Calculated properties

According to r²SCAN+rVV10 and r²SCAN, Ga2AlAsSe3 (Cm) has a highest longitudinal piezoelectric constant e of 0.23 C/m², a longitudinal d_max of 3.2 pC/N, a max. piezo charge constant d (shear mode) of 5.7 pC/N, a magnitude of the hydrostatic piezoelectric coefficient dh of 2.1 pC/N, a longitudinal g_max of 35.1 mV m/N and a maximum piezoelectric coupling k² for the thickness mode of 0.7 %.
According to r²SCAN + spin-orbit coupling, CuInZrSeS2 (Cmcm) (remark: The undoped crystal's own electrons and holes change the coefficient by 10 μV/K or more up to 10¹⁸ per cm³ at 600 K and up to 10¹⁹ at 900 K, and the second set's often at heavier doping and lower temperature too. Those values hang on the gap, and on giving electrons and holes the same relaxation time. r2SCAN usually makes a gap too narrow. HSE06 gives these bands a gap of 1.06 eV) has an undoped electrical conductivity over relaxation time along the c axis at room temperature of 1.3e-05 ×10¹⁸ per Ω m s, an undoped electrical conductivity over relaxation time along the c axis at 600 K of 0.019 ×10¹⁸ per Ω m s and an undoped electrical conductivity over relaxation time along the c axis at 900 K of 0.26 ×10¹⁸ per Ω m s.